First-principles data

## Ag2Cu4BiAsSe8 (space group Amm2)
PBEsol results
formation energy: -0.10 eV per atom